Computed values

HSE run on F11O5Sb7 (C2), at 7.5 GPa finished: calculated band gap = 4.85 eV